| compound | theory | remark | calculated band gap including tail states [eV] |
|---|---|---|---|
| silicon yttrium tantalum oxynitride glass (Si0.65Y0.21Ta0.14O1.658N0.205) | HSE | a learned potential made the glass | 4.413 |
| Al0.52Si0.48Ox glass | HSE | a learned potential made the glass | 5.631 |
| silicon aluminum scandium oxynitride glass (Si0.61Al0.29Sc0.1O1.225N0.387) | HSE | a learned potential made the glass | 4.564 |
| silicon yttrium lanthanum oxynitride glass (Si0.39Y0.38La0.23O1.275N0.28) | r²SCAN | a learned potential made the glass | 3.311 |
| Al0.7Si0.2Sc0.1Ox glass | HSE | a learned potential made the glass | 5.448 |
| silicon tantalum titanium oxynitride glass (Si0.64Ta0.27Ti0.09O1.5N0.423) | HSE | a learned potential made the glass | 3.046 |
| Si0.75Ta0.16La0.09Ox glass | HSE | a learned potential made the glass | 5.469 |
| silicon aluminum oxynitride glass (Si0.69Al0.31O0.981N0.576) | HSE | a learned potential made the glass | 4.686 |
| Si0.82Sr0.12Mg0.06Ox glass | HSE | a learned potential made the glass | 5.589 |
| Si0.68Al0.32Ox glass | HSE | a learned potential made the glass | 5.868 |
| amorphous Al68Si27Y5 oxide | HSE | a learned potential made the glass | 5.384 |
| amorphous Si55Ta45 oxynitride with 18% N | HSE | a learned potential made the glass | 3.659 |
| amorphous Si55Ta39Y6 oxide | HSE | a learned potential made the glass | 5.167 |
| silicon aluminum strontium oxynitride glass (Si0.49Al0.39Sr0.12O1.467N0.145) | HSE | a learned potential made the glass | 4.698 |
| Ta0.44Si0.24Al0.19Sc0.13Ox glass | r²SCAN | a learned potential made the glass | 3.850 |
| amorphous SrTiO3 | HSE | a learned potential made the glass | 4.81 |